DFT results

Formula & Space group & System & Functional & Result \\
\hline
tetragonal Cu2LaGe2 & I4/mmm, tetragonal & - & r2SCAN & density of states within about 0.4 eV of the Fermi level 0.265 states/eV per atom \\
trigonal ZnNiLa & P31m, trigonal & Cu_Ni center (6-fold site), 1 in 9 & AM05 & density of states within about 0.4 eV of the Fermi level 0.680 states/eV per atom \\
orthorhombic Co3PtSi4 & Amm2, orthorhombic & Pd_Co center (12-fold site), 1 in 12 & PBEsol & density of states within about 0.4 eV of the Fermi level 0.566 states/eV per atom; spin polarisation near the Fermi level -6.37 %; net spin moment of the cell 0.748 μB; largest spin moment on one atom 0.314 μB \\
rhombohedral PtRu2 & R32, rhombohedral & Ni_Pt center, 25% Ni & PBEsol & density of states within about 0.4 eV of the Fermi level 1.103 states/eV per atom \\